reaction of H3O⁺(aq) with the SiGe model cluster GeH(SiH3)2-SiH3 that hydrolyzes the Ge–Si bond, direct reaction in 1 M etchant without forming an adduct, 3 extra explicit solvent waters / ωB97M-V/SMD//B3LYP-D4 (remark: this method missed its lab check; ωB97M-V's barriers for Ge and SiGe are far above those from measured etch rates) / gas-phase electronic term ΔE‡_gas of the Gibbs energy of activation at 25 °C: 118.0 kJ/mol / implicit solvation contribution to the free energy barrier at 25 °C: 37.8 kJ/mol / ZPE contribution to ΔG‡ at 25 °C: -2.7 kJ/mol / thermal enthalpy contribution to the Gibbs free energy of activation at 25 °C: -1.0 kJ/mol / −TΔS‡ at 25 °C: 56.4 kJ/mol